DFT results

Within DFT-r2SCAN, Ga-1212 (Sr₂YCu₂GaO₇) (T/K = 300) is found to have a 100 × F_cubic/F_harmonic at classical thermal displacements of 19, a percentage share of four-phonon interactions in the scattering of heat-conducting phonons of 8 and a tunnelling contribution as a percentage of thermal conductivity of 21.
cubic HfRhBi (space group F-43m, #216) (T/K = 300) was studied in DFT-r2SCAN, where its 100 × F_cubic/F_harmonic at classical thermal displacements equals 14, its percentage share of four-phonon interactions in the scattering of heat-conducting phonons equals 4 and its tunnelling contribution as a percentage of thermal conductivity equals 0.00.
α-germanium monoselenide (T/K = 300) was studied in r2SCAN+rVV10, where its 100 × F_cubic/F_harmonic at classical thermal displacements equals 18, its percentage share of four-phonon interactions in the scattering of heat-conducting phonons equals 12 and its tunnelling contribution as a percentage of thermal conductivity equals 3.
tetragonal Ag₆TaVS₈ (space group P-4m2, #115) (T/K = 300) was studied in r2SCAN+rVV10, where its 100 × F_cubic/F_harmonic at classical thermal displacements equals 21, its percentage share of four-phonon interactions in the scattering of heat-conducting phonons equals 40 and its tunnelling contribution as a percentage of thermal conductivity equals 9.
hexagonal Ce₃CdAlS₇ (space group P6₃, #173) (T/K = 600) was studied in DFT-r2SCAN, where its 100 × F_cubic/F_harmonic at classical thermal displacements equals 26, its percentage share of four-phonon interactions in the scattering of heat-conducting phonons equals 11 and its tunnelling contribution as a percentage of thermal conductivity equals 38.
Within r2SCAN+rVV10, monoclinic K₃Y₂ScS₆ (space group C2/m, #12) (T/K = 300) is found to have a 100 × F_cubic/F_harmonic at classical thermal displacements of 18, a percentage share of four-phonon interactions in the scattering of heat-conducting phonons of 6 and a tunnelling contribution as a percentage of thermal conductivity of 5.
Within r2SCAN+rVV10, hexagonal W₃MoTe₂Se₆ (space group P-6m2, #187) (T/K = 300) is found to have a 100 × F_cubic/F_harmonic at classical thermal displacements of 13, a percentage share of four-phonon interactions in the scattering of heat-conducting phonons of 2 and a tunnelling contribution as a percentage of thermal conductivity of 0.00.
Within r2SCAN+rVV10, orthorhombic Y₂SeS₂ (space group Immm, #71) (T/K = 300) is found to have a 100 × F_cubic/F_harmonic at classical thermal displacements of 17, a percentage share of four-phonon interactions in the scattering of heat-conducting phonons of 15 and a tunnelling contribution as a percentage of thermal conductivity of 1.
Within r2SCAN+rVV10, hexagonal Sc₃AsTe₃ (space group P6₃/m, #176) (T/K = 600) is found to have a 100 × F_cubic/F_harmonic at classical thermal displacements of 27, a percentage share of four-phonon interactions in the scattering of heat-conducting phonons of 6 and a tunnelling contribution as a percentage of thermal conductivity of 11.
hexagonal InAl₁₁O₁₇ (space group P6₃/mmc, #194) (T/K = 600) was studied in DFT-r2SCAN, where its 100 × F_cubic/F_harmonic at classical thermal displacements equals 17, its percentage share of four-phonon interactions in the scattering of heat-conducting phonons equals 16 and its tunnelling contribution as a percentage of thermal conductivity equals 33.
monoclinic YAu₂(SO₄)₄ (space group C2/m, #12) (T/K = 300) was studied in DFT-r2SCAN, where its 100 × F_cubic/F_harmonic at classical thermal displacements equals 13, its percentage share of four-phonon interactions in the scattering of heat-conducting phonons equals 16 and its tunnelling contribution as a percentage of thermal conductivity equals 15.
Lu2MnS4 (space group Fd-3m) (at 300 K) was studied in DFT-r2SCAN, where its 100 × F_cubic/F_harmonic at classical thermal displacements equals 19, its percentage share of four-phonon interactions in the scattering of heat-conducting phonons equals 8 and its tunnelling contribution as a percentage of thermal conductivity equals 3.
monoclinic CuGeS₃ (space group P2₁/m, #11) (T/K = 300) was studied in r2SCAN+rVV10, where its 100 × F_cubic/F_harmonic at classical thermal displacements equals 19, its percentage share of four-phonon interactions in the scattering of heat-conducting phonons equals 11 and its tunnelling contribution as a percentage of thermal conductivity equals 2.
monoclinic Pb₂O₃ (lead sesquioxide) (space group P2₁/c, #14) (T/K = 300) was studied in DFT-r2SCAN, where its 100 × F_cubic/F_harmonic at classical thermal displacements equals 18, its percentage share of four-phonon interactions in the scattering of heat-conducting phonons equals 9 and its tunnelling contribution as a percentage of thermal conductivity equals 19.
Within r2SCAN+U, monoclinic LiCo₂O₄ (space group P2/m, #10) (T/K = 300) is found to have a 100 × F_cubic/F_harmonic at classical thermal displacements of 13, a percentage share of four-phonon interactions in the scattering of heat-conducting phonons of 18 and a tunnelling contribution as a percentage of thermal conductivity of 2.
TaRh2 (space group Pnma) (at 600 K) was studied in DFT-r2SCAN, where its 100 × F_cubic/F_harmonic at classical thermal displacements equals 21, its percentage share of four-phonon interactions in the scattering of heat-conducting phonons equals 11 and its tunnelling contribution as a percentage of thermal conductivity equals 15.